Calculations on CoAlH6 (space group R-3, #148) with r2SCAN yield a total magnetic moment per atom of 0.00 μB per atom.